Task: estimate the PBEsol on HSE06 geometries result for the vacancy–Sr complex (V_O–Sr_Hf) in HfO2 in Pca21, no. 29 (charge +1, spin 1/2, on the O site with 3 Hf at a mean 2.10 Å, about C1 symmetry, nucleus: O with 3 Hf at 2.12 to 2.16 Å and 1 Sr at 2.72 Å, 2.66 Å from the atom with the most spin) (remark: this charge is never the stable one; the electron may be partly the host's own).
Answer: ¹⁷O Fermi contact term -5.42 MHz, axial component of the ¹⁷O hyperfine tensor, (A∥ − A_iso)/2 -5.20 MHz and Voronoi spin population of the atom 0.032 electrons

Q: What does r2SCAN on HSE06 geometries give for a Mg substitutional on Al (Mg_Al) in theta-Al2O3 (charge 0, spin 1/2, on the Al site with 6 O at a mean 1.93 Å, about C1 symmetry, nucleus: O with 2 Al at 1.83 to 1.96 Å and 1 Mg at 2.12 Å, with the most spin) (remark: HSE06, which gave the structure, may spread the hole too far; in a test radical the isotropic part was over 25% off the all-electron value)?
A: The ¹⁷O Fermi contact term is -70.9 MHz and the axial component of the ¹⁷O hyperfine tensor, (A∥ − A_iso)/2 is -88.8 MHz.